Simulation summary

| Formula | Symmetry | Method | Remark | Pugh's ratio B/G | Compressional wave velocity [km s⁻¹] | Speed of sound (transverse waves) [km s⁻¹] | Mean sound speed [km s⁻¹] | ΘD [K] | Lower limit of lattice thermal conductivity [W m-1 K-1] |
|---|---|---|---|---|---|---|---|---|---|
| Cu2MgSiTe3S | Cm | r²SCAN+rVV10 | - | 2.48 | 4.32 | 2.21 | 2.48 | 253 | 0.57 |
| SrYPd2P2 | P-3m1 | DFT (r2SCAN) | metallic, and in good metals electrons carry most of the heat | 2.20 | 5.06 | 2.70 | 3.01 | 328 | 0.78 |
| La3NiGa3Ge2 | P-62m | DFT (r2SCAN) | metallic, and in good metals electrons carry most of the heat | 2.33 | 4.06 | 2.12 | 2.37 | 252 | 0.58 |
| double perovskite Sr2GdNbO6 | - | DFT (r2SCAN) | - | 1.98 | 6.32 | 3.47 | 3.87 | 474 | 1.2 |
| Y4Rh7Ga6 | Im-3m | DFT (r2SCAN) | metallic, and in good metals electrons carry most of the heat | 2.29 | 4.91 | 2.58 | 2.88 | 332 | 0.84 |
| Pd9ZnIn2 | P4/mmm | DFT (r2SCAN) | metallic, and in good metals electrons carry most of the heat | 4.89 | 4.32 | 1.73 | 1.96 | 234 | 0.70 |
| Ta2Co2GaSb | I-42d | DFT (r2SCAN) | - | 1.82 | 5.34 | 3.01 | 3.35 | 393 | 0.98 |
| BaSr2S3 | P-3m1 | r²SCAN+rVV10 | - | 1.60 | 4.91 | 2.87 | 3.18 | 308 | 0.63 |
| CaRh2Cu4 | I4/mmm | DFT (r2SCAN) | metallic, and in good metals electrons carry most of the heat | 2.65 | 5.06 | 2.54 | 2.85 | 347 | 0.95 |
| MgPd2F8 | C2/m | DFT (r2SCAN) | - | 2.35 | 4.50 | 2.35 | 2.63 | 338 | 0.96 |
| C8H7EuO9S | P-1 | r²SCAN+rVV10 | - | 2.33 | 4.51 | 2.36 | 2.63 | 357 | 1.1 |
| C12H18N4O6U | P-1 | r²SCAN+rVV10 | - | 2.28 | 3.18 | 1.67 | 1.87 | 263 | 0.81 |